Simulation summary

Task: estimate the LC-ωPBE-D3(BJ)/SMD//B3LYP-D4 result for the aqueous cleavage of the Zn-O bond of Zn(OH)(H2O)2-OZn(OH)(H2O)2 (a cluster model of an oxide of In, Ga, Zn or Sn, such as IGZO or ITO) by HO2⁻ (keeping its O-O bond) (extra explicit waters: 3, etchant: 1 M, path: new group binds to the metal first) (remark: this method missed its lab check; the metal has fewer neighbors than in many solids, so may react far more easily than its film; the metal may hold too few waters; ωB97M-V's barriers on metals are below measured ones; forms with a further bridge, which can be much lower, were left out).
Answer: ΔG‡(25 °C, largest rise from reactants or any earlier minimum) 30.6 kJ mol⁻¹ and log10 of the reaction rate per bond in 1/s from the Eyring equation at 25 °C with 1 M etchant 7.4

Q: What does HSE06-D3(BJ)//r2SCAN+rVV10 give for the reaction H(g) + CH3* → CH2* + H2(g) (abstraction by a radical) at a surface Si atom on otherwise H-covered 3C-SiC(001)-2×1 (neighbouring Si site occupied by H, cell area 1.52 nm²) (remark: not checked against measurements)?
A: The E(separated products) − E(separated reactants) is -0.18 eV, the pre-desorption reaction energy, from separated reactants to adsorbed products is -0.25 eV and the desorption energy of the gaseous product is 0.06 eV.

Task: estimate the r2SCAN+rVV10 result for CF2 adsorbed on graphite(0001) (intact molecule, surface coverage 0.77 nm^-2).
Answer: E_def,surf 0.00 eV, adsorbate preparation energy 0.00 eV, interaction energy between the deformed adsorbate and the deformed surface -0.23 eV, adsorption energy contribution from nonlocal vdW correlation -0.15 eV, change in zero-point energy upon adsorption 0.02 eV and highest harmonic wavenumber of the adsorbate 1191 cm-1

Task: estimate the HSE06 on r2SCAN geometries result for an O atom (bonded to 3 In and 1 Zn; 2.89 Å from the defect) at interstitial H (charge -1; as H on metal; nearest metals In at 1.8 Å, In at 2.8 Å, Zn at 2.9 Å, Ga at 3.2 Å and In at 3.2 Å) in amorphous In-Ga-Zn oxide (In:Ga:Zn = 10:1:1) (remark: such values missed their lab check; a learned potential made the glass; usually not the lowest form at this charge; includes a lasting rearrangement of the glass).
Answer: ¹⁷O quadrupolar coupling constant C_Q 1.19 MHz

Task: estimate the LDA + Landauer transport result for a CsCl-type NiAl bicrystal with Co-for-Ni substitution at its Σ5 (210)[001] symmetric tilt boundary (segregant areal density 1.36 nm^-2) (remark: the same calculation in r2SCAN missed its lab check on pure metals' clean boundaries; the solute hardly binds there; the solute's site lies off the boundary plane; what a magnetic solute adds depends strongly on the functional; the functionals differ on the solute's moment; may not be converged; its magnetic state is unsure).
Answer: spin-up resistance-area product 1.68 fΩ m² and RA of the spin-down channel alone 1.68 fΩ m²

Task: estimate the rev-vdW-DF2 result for an adlayer of chd on Al/Ru-terminated RuAl(110) (1.77 nm² cell, chd: 1,3-cyclohexadiene) (remark: not checked against measurements; lies above a mixture of thinner and denser layers in rev-vdW-DF2).
Answer: integral adsorption energy per adsorbate at 2.8 nm⁻² (negative if bound) -1.71 eV

Task: estimate the r2SCAN ΔSCF on r2SCAN+rVV10 geometries result for an N atom (in C9H17N2Zr; bonded to 2 C and Zr) of the adsorbed product of the step O-H* + ZrCp(NMe2)3 → O-Zr(C5H5)(NMe2)2* + HNMe2 on hydroxylated monoclinic ZrO2 (001) facet with 7.5 μ-OH groups per nm² (surface concentration Γ = 0.93 nm⁻²) (remark: its lab check passed, but had no case like this; the product may have lower forms).
Answer: N 1s core ionization energy (relative to the vacuum level of the surface with no adsorbate, calibrated using one experimental peak) 402.24 eV

Task: estimate the r²SCAN result for Mg replacing Sn in zinc orthostannate (Zn2SnO4) in #91.
Answer: d_NN(Mg–O) at q = 0 2.00 Å, off-center displacement of Mg (charge state 0) 0.26 Å, d_NN(Mg–O) at q = -1 2.06 Å, off-center displacement of Mg (charge state -1) 0.04 Å, d_NN(Mg–O) at q = -2 2.03 Å and off-center displacement of Mg (charge state -2) 0.01 Å

Q: What does r²SCAN give for the 15 O atoms (those within 4 Å of the defect) at an O vacancy with one H 2.6 Å away (charge -1; as H on metal; the missing O was bonded to 4 In; the metals nearest to the vacant site are In at 1.8 Å, In at 2.1 Å, In at 2.3 Å, In at 3.0 Å and In at 3.9 Å) in In2O3 (amorphous) (remark: not checked against measurements; a learned potential made the glass; it may ionize in a larger cell; metals trap two of the electrons, and in HSE06 such forms are almost never as stable as charge +1; without the cell's charged background, about 0.2 eV higher per unit of positive charge)?
A: The initial-state contribution to the mean oxygen 1s binding-energy shift from the same atoms in the absence of the defect is -0.03 eV.

Task: estimate the HSE06 on r2SCAN geometries result for an O atom (bonded to 1 In and 3 Ga; 3.41 Å from the defect) at interstitial H (charge +1; as a hydroxyl; nearest metals Ga at 2.4 Å, Ga at 2.4 Å, Ga at 3.0 Å, Ga at 3.1 Å and In at 3.4 Å) in amorphous In-Ga-O with In:Ga = 1:2 (remark: such values missed their lab check; a learned potential made the glass).
Answer: ¹⁷O quadrupolar coupling constant C_Q 4.11 MHz

Q: What does PBEsol on HSE06 geometries give for Au replacing Hf in HZO (HfZrO4) in #7 (polar orthorhombic phase, Hf and Zr in alternate (001) planes, charge -2, spin 1/2, about C1 symmetry, nucleus: Hf with 7 O at 2.05 to 2.26 Å, 3.68 Å from the atom with the most spin) (remark: hardly checked against measurements for such a metal; the isotropic part lacks core polarization)?
A: The ¹⁷⁷Hf isotropic hyperfine parameter a_iso is 2.64 MHz and the axial part (A∥ − A_iso)/2 of the ¹⁷⁷Hf hyperfine tensor is 0.64 MHz.

Q: What does r2SCAN+rVV10 give for the band of the symmetric Ru-C stretch of C bonded to O and Ru (mixed with the skeletal bend at C bonded to O and Ru; one mode per cell) at the reacting site after the step Ru(chd)(CO)3 → Ru(chd)(CO)2* + CO (chd = 1,3-cyclohexadiene) on hydroxylated α-Al2O3(0001) surface with 15.3 bridging OH groups per nm² (cell area 1.4 nm²) (remark: such values missed their lab check in r2SCAN+rVV10; the product may have lower forms)?
A: The harmonic wavenumber is 490 cm-1 and the harmonic frequency ω of the deuterated analog (D for H) is 481 cm-1.

Task: estimate the r2SCAN+rVV10 result for non-polar orthorhombic (Pbcn) HfO2 with La on 6.25% of the cation sites and V on 6.25% of the cation sites (stress-free, one quasi-random Hf28La2V2O64 cell).
Answer: mean q_B(La) 2.17 e, mean q_B(Hf) 2.73 e, mean q_B(V) 2.37 e and mean q_B(O) -1.34 e

Task: estimate the r²SCAN result for a complex of Hf replacing In and W replacing In in IGZO (InGaZnO4) in #10 (cations ordered, sites In with 6 O at a mean 2.19 Å and In with 6 O at a mean 2.19 Å, net moment 1 μB at charge +3 and 2 μB at charge +2, taken in its metastable configuration at charge +3) (remark: the pair isn't bound at some charges; such values missed their lab check).
Answer: structural relaxation energy of the q = +3 state from the atomic positions of the q = +2 state 0.82 eV, Huang–Rhys factor for lattice relaxation after the charge-state change +2 → +3, evaluated in charge state +3 20, energy of the effective phonon mode at charge +3, 1D configuration coordinate for the +3/+2 transition 35 meV, energy of the effective phonon mode at charge +2, 1D configuration coordinate for the +3/+2 transition 33 meV and PL band width W(0 K) for hole capture by the +2 state 0.45 eV

Task: estimate the r²SCAN result for amorphous Ir45Ta55 with one Ta atom replaced by P (arithmetic mean over sites) (remark: this method missed its lab check; a learned potential made the glass; only 1 site gave a value; sites were chosen for an easy hop of the host's atom).
Answer: vacancy-hop activation energy relative to Ta self-diffusion (migration barrier difference minus binding energy) 0.52 eV

Task: estimate the HSE06 on r2SCAN+rVV10 geometries result for Ti-doped t-HfO2 (P42/nmc, 6.25% Ti on cation sites) (on a (111) polar-phase template at -2% epitaxial strain, in its own energetically favored orientation, one Hf30Ti2O64 quasirandom configuration) (remark: the same calculation in r2SCAN+rVV10 missed its lab check; the tetragonal cell is distorted, and is tetragonal only on average).
Answer: energy referenced to the polar Pca21 film -5.4 meV per formula unit

Q: What does r2SCAN+rVV10 give for a C atom (in C4H10Al; bonded to 2 H, C and Al; one of 2 alike) of reacted AlEt3 (split into C4H11AlO (with OH from the slab, with no bond to the surface) and C2H5 (on Si)) on (100) surface of Si0.5Ge0.5 with each dimer capped by OH at silicon and H at germanium, the groups alternating sides along the row (surface concentration Γ = 0.82 nm⁻²) (remark: one random arrangement of the alloy; other products may be lower)?
A: The C-H bond distance is 1.10 Å, the bonded C–C distance is 1.54 Å, the C-Al bond distance is 1.95 Å and the vertical distance above the highest heavy atom of the adsorbate-free surface is 2.6 Å.

Q: What does PBEsol ΔSCF on r2SCAN+rVV10 geometries give for a surface Cu atom (bonded to 9 Cu, and to Al of the adsorbate; level with the adsorbate-free surface's top heavy atom; one of 3 alike) beside the adsorbed product of the step AlMe2* → AlMe* + Me* (earlier: AlMe3 monomer dissociates at its bond to Me) on bare Cu(111) slab (surface concentration Γ = 1.14 nm⁻²) (remark: its lab check passed, but had no case like this; the product may have lower forms)?
A: The Cu 2p3/2 core-level binding energy relative to E_F (calibrated against one experimental peak) is 932.95 eV and the Cu 2p3/2 chemical shift referenced to the substrate's own Cu 2p3/2 line is 0.13 eV.

Task: estimate the HSE06 result for an O vacancy near the interface of orthorhombic HfO2(100) on amorphous SiO2 (3.0 Å into orthorhombic HfO2 from interface 1, site bonded to 4 Hf) (remark: one site in one model; a metastable level; this method missed its lab check).
Answer: E_t − E_V (0/-1, o-HfO2) 5.46 eV, ε(0/-1) below the CBM of orthorhombic HfO2 0.58 eV, (0/-1) charge transition level above the a-SiO2 VBM 6.03 eV, thermodynamic transition level (0/-1), energy below the conduction band minimum of amorphous SiO2 1.44 eV, E_t − E_V (-1/-2, o-HfO2) 5.29 eV and ε(-1/-2) below the CBM of orthorhombic HfO2 0.74 eV

Q: What does LDA give for the antipolar Pbca phase of ZrO2 with Mg and W substituted on 6.25% and 6.25% of the cation sites, respectively (unstressed, disorder represented by a single Zr28Mg2W2O64 quasirandom cell) (remark: not checked against measurements)?
A: The energy difference from the polar Pca2_1 phase, E − E(Pca2_1) is -8.4 meV per formula unit.

Task: estimate the HSE06 ΔSCF on r2SCAN+rVV10 geometries result for a C atom (in C9H24N3Zr; bonded to 3 H and C; one of 3 alike) of the adsorbed product of the step N-H* + Zr(NEtMe)4 → N-Zr(NEtMe)3* + HNEtMe on (0001) face of beta-Si3N4 bearing 6.0 NH2 and 6.0 NH species per square nanometre (surface concentration Γ = 0.67 nm⁻²) (remark: its lab check passed, but had no case like this; the product may have lower forms).
Answer: C 1s core ionization energy (relative to the vacuum level of the surface with no adsorbate, calibrated using one experimental peak) 288.87 eV

Task: estimate the HSE06 result for near-interface Ga vacancy in a pseudomorphic Al0.5Ga0.5N/GaN(0001) heterostructure (3.5 Å into the Al0.5Ga0.5N from interface 2, the N-face (000-1) of GaN against Al0.5Ga0.5N, site bonded to 4 N) (remark: one site in one model; this method missed its lab check).
Answer: isotropic 14N hyperfine parameter at the most spin-polarized atom in charge state 0 10.4 MHz

Q: What does HSE06-D3(BJ)//r2SCAN+rVV10 give for the reaction PH3(g) → PH2* + H* (dissociative adsorption; PH2 goes to the Ga atom and H to the N atom) at two bonded surface atoms (bare Ga and bare N) on clean GaN(10-10) (1.32 nm² cell) (remark: r2SCAN+rVV10 missed its lab check on barriers)?
A: The ΔE‡ (from the adsorbed state) is 0.87 eV, the transition state energy with respect to the isolated reactants is -0.26 eV and the ΔE‡_rev is 2.29 eV.

Task: estimate the DD-PBE0 on HSE06 geometries result for a complex of Ge replacing Ga and Mg replacing Ga in monoclinic gallium oxide (charge +1, spin 1/2, on the Ga site with 4 O at a mean 1.84 Å and the Ga site with 6 O at a mean 2.00 Å, about C1 symmetry, nucleus: Ga with 4 O at 1.82 to 1.91 Å, 3.25 Å from the atom with the most spin).
Answer: atomic spin population (Voronoi partitioning) -0.004 electrons

Q: What does HSE06 on r2SCAN geometries give for an O atom (bonded to 3 Ga; 2.35 Å from the defect) at an O vacancy holding two H (charge 0; as two H on metals; the missing O was bonded to 2 In and 2 Ga; nearest metals Ga at 2.2 Å, Ga at 2.2 Å, In at 2.3 Å, In at 2.8 Å and In at 3.4 Å) in amorphous In-Ga-O with In:Ga = 1:1 (remark: such values missed their lab check; a learned potential made the glass)?
A: The ¹⁷O quadrupolar coupling constant C_Q is 6.26 MHz.

Task: estimate the ωB97M-V/SMD//B3LYP-D4 result for H2PO4⁻ attack in water that cleaves the Si–O bond of Si(OH)3-OGe(OH)3 (a molecular model of SiGe oxide) (3 additional explicit water molecules, 1 M etchant, associative mechanism) (remark: this method missed its lab check).
Answer: free energy of the pre-reaction complex with respect to the isolated reactants at 25 °C -8.5 kJ mol⁻¹, ΔG‡(TS1) vs. separated reactants (Si–O formation, 25 °C) 22.9 kJ mol⁻¹, free energy of the adduct intermediate relative to the isolated reactants at 25 °C 17.1 kJ mol⁻¹, Gibbs free energy ΔG at 25 °C of the second transition state, involving cleavage of the Si–O bond and 2 hydrogen transfers, referenced to infinitely separated reactants 52.2 kJ mol⁻¹ and ΔG of the product complex vs. separated reactants (25 °C) -0.9 kJ mol⁻¹

Q: What does r2SCAN-D4//ωB97X-D3(BJ) give for the vapor-phase ligand metathesis of TaH2(CH3O)3 with AlH3 giving TaH3(CH3O)2 and AlH2(CH3O) (remark: not checked against measurements; the saddle lies below the separated products)?
A: The enthalpy of the singlet transition state relative to the separated reactants at 298 K is -115.5 kJ mol⁻¹.

Task: estimate the RPBE on rescaled r2SCAN geometries result for an extra N atom in amorphous Ir45Ta55 (in one cell, at the highest saddle of the easiest endless path, with nearby atoms Ta 1.98, Ir 2.05, Ta 2.12, Ta 2.37 Å away, without zero-point energy) (remark: not checked against measurements; for H in metallic glasses such barriers are mostly above the measured ones; a learned potential made the glass).
Answer: permeation activation energy E_P per atom with respect to N2 gas 0.89 eV and activation barrier for diffusion 3.21 eV

Q: What does r²SCAN give for Pt replacing Ti in rutile (titanium dioxide) (charge state 0) (remark: such values missed their lab check, which had only other elements)?
A: The initial-state Ti 2p core-level binding-energy shift relative to the perfect crystal, averaged over 2 atoms 3.0 Å from the defect center is -0.05 eV and the initial-state Ti 2p core-level binding-energy shift relative to the perfect crystal, averaged over 2 atoms 3.6 Å from the defect center is -0.07 eV.

Task: estimate the LDA result for zinc blende ZnO doped with 16.7% Mn on the cation sites (unstressed, disorder represented by a single Zn40Mn8O48 quasirandom cell) (remark: not checked against measurements; an electronic state is unsure).
Answer: unit-cell edge length a 4.513 Å

Task: estimate the r²SCAN result for an O atom (bonded to 2 In and 1 Ga; 1.80 Å from the defect) at interstitial H (charge +1; as a hydroxyl; nearest metals Ga at 2.4 Å, In at 2.6 Å, Zn at 2.9 Å, In at 3.1 Å and In at 3.2 Å) in amorphous In-Ga-Zn oxide (In:Ga:Zn = 5:1:6) (remark: such values missed their lab check; a learned potential made the glass).
Answer: ¹⁷O quadrupolar coupling constant C_Q 4.03 MHz and asymmetry parameter of the nuclear quadrupole interaction 0.84

Q: What does rev-vdW-DF2 give for the reaction Zr(N(CH3)2)3(Cp)* + H* → Zr(N(CH3)2)3* + CpH* on Al-terminated D023-ZrAl3(110) (remark: a lower path, on which other bonds change too, may exist)?
A: The length of the breaking Zr-C bond in the transition state is 2.44 Å, the d(C–H) at the transition state for the incipient bond is 1.44 Å, the magnitude of the imaginary frequency at the transition state in the rigid-slab approximation is 968 cm-1, the Q_ads^TS (Bader, net) is -1.28 e and the zero-point energy contribution to the forward activation barrier is -0.02 eV.